r2SCAN run on GeSi3O8 in P312 finished: formation enthalpy = -2.7 eV/atom
vdW-DF-cx run on MoCoSi4 in R-3m (remark: doubtful: it includes the strain energy of another functional's geometry) finished: formation enthalpy = -0.3 eV/atom
AM05 run on HfMnGa2 in Cmmm (remark: doubtful: it includes the strain energy of another functional's geometry) finished: formation enthalpy = -0.3 eV/atom
PBE run on NdNiAs in P63/mmc finished: formation enthalpy = -1.0 eV/atom
PET-MAD-S 1.6 (machine-learned potential) run on MgSiN2 in P3m1 finished: formation enthalpy = -1.0 eV/atom
r2SCAN+rVV10 run on AlB5P6 in Amm2 (remark: doubtful: it includes the strain energy of another functional's geometry) finished: formation enthalpy = 0.1 eV/atom
MACE-MPA-0 (machine-learned potential) run on YSc4InN6 in P4mm finished: formation enthalpy = -1.5 eV/atom
BLYP run on PtCuAl2 in P4mm finished: formation enthalpy = -0.4 eV/atom
MACE-MPA-0 (machine-learned potential) run on Sn6C5Ge in P31m finished: formation enthalpy = 0.7 eV/atom
revPBE+D3(BJ) run on In2Ga2S3Se in P3m1 (remark: doubtful: it includes the strain energy of another functional's geometry) finished: formation enthalpy = -0.6 eV/atom
PBE run on Sn2Cd3Se4Te in I4mm (remark: doubtful: it includes the strain energy of another functional's geometry) finished: formation enthalpy = -0.4 eV/atom
PET-OMat-S (machine-learned potential) run on SnBi2Se4, sheet (remark: doubtful: it includes the strain energy of another functional's geometry) finished: formation enthalpy = -0.4 eV/atom
RPBE run on MnFeB2 in Pmc21 finished: formation enthalpy = -0.4 eV/atom
LDA run on PbAs2Nb2O9 in I4/mmm (remark: doubtful: it includes the strain energy of another functional's geometry) finished: formation enthalpy = -2.2 eV/atom
PBE+U run on Ba3GdInS6 in R-3c finished: formation enthalpy = -2.1 eV/atom
LDA run on Pd2Si in P63/mmc finished: formation enthalpy = -0.6 eV/atom [measured: Pd2Si (P-62m): formation enthalpy -240 kJ/mol (298 K)]
BLYP run on TiSn2GeO8 in P-1 (remark: doubtful: it includes the strain energy of another functional's geometry) finished: formation enthalpy = -1.9 eV/atom
PW91 run on InAl2N2As in P3m1 finished: formation enthalpy = -0.5 eV/atom
PET-OMat-S (machine-learned potential) run on TaAg in Cmmm finished: formation enthalpy = 0.3 eV/atom
LDA run on MgZn3P2S in P4/mmm finished: formation enthalpy = -0.1 eV/atom
SCAN run on ordered PdGe0.5Si0.5 in Pmc21 (remark: doubtful: it includes the strain energy of another functional's geometry) finished: formation enthalpy = -0.5 eV/atom
PBE run on GeTaCSn in P3m1 finished: formation enthalpy = 0.7 eV/atom
r2SCAN run on H-phase Ti2AlC (remark: doubtful: it includes the strain energy of another functional's geometry) finished: formation enthalpy = -0.8 eV/atom
PBEsol run on NiCoS2 in P-3m1 finished: formation enthalpy = -0.4 eV/atom